Simulation summary

We ran HSE06-D3(BJ)//r2SCAN+rVV10 on the etch step (*N)2SiF2 + FNO(g) → (*N)SiF3 + *N(NO) (FNO breaking the Si-N back bond; once the site has reacted with 1 HF; the site also has a dative bond to *NH2) on β-Si3N4(0001) with a mixed termination of 6.0 NH and 6.0 F per nm² (supercell cross-section 1.50 nm²) (remark: one edge is a state of the slab's back) and found that its computed gap of the thin slab with its surface states (before the step) is 5.00 eV, its highest occupied level of the slab (before the step, relative to vacuum) is -7.13 eV, its lowest unoccupied level of the slab (before the step, relative to vacuum) is -2.13 eV and its computed gap of the thin slab with its surface states (with the products adsorbed) is 4.36 eV. When the etch step (*O)2Si(OH)2 + H2O(g) → (*O)Si(OH)3 + *OH (H2O breaking the Si-O back bond; once the site has reacted with 1 H2O) on (101) α-cristobalite SiO2 bearing 4.9 NH2 groups per nm² (supercell cross-section 1.63 nm²) is calculated with r2SCAN+rVV10 (remark: the surface is metastable, as it has a lower form), the computed gap of the thin slab with its surface states (before the step) is 5.53 eV, the computed gap of the thin slab with its surface states (at the transition state) is 5.53 eV and the computed gap of the thin slab with its surface states (with the products adsorbed) is 5.01 eV.